{"formula": "In3AlAs4", "sg": "P-43m", "case": "interstitial Ta, an ordered alloy", "xc": "G₀W₀@r2SCAN + r2SCAN+rVV10 relaxation energies", "remark": "a lower state may be missing; spin-orbit coupling matters here, and is left out; less sure for a partly filled d or f shell; a charge may not be stable; an unsure finite-size correction; not converged with the cell's size; not checked against measurements", "(5+/4+) thermodynamic transition level above the valence band edge [eV]": 0.15}
{"formula": "Ti on the Si site at the (110) twin boundary in MnP-type NiSi", "case": "0.68 nm² per solute atom", "xc": "RPBE", "remark": "not checked against measurements", "energy change on moving the solute from a substitutional site in bulk NiSi to the most stable segregation site [eV]": -0.91}